{"compound": "Mg4Zn4S5Se3", "space_group": "P3m1", "system": "point defect Cu_Zn (site 4 of 4), 1 of 12 replaced", "method": "PBEsol", "remark": "doubtful: the moment doesn't fit the electron count, so bands are partly filled on this k-mesh", "net spin moment of the cell [μB]": 0.556, "largest spin moment on one atom [μB]": 0.169}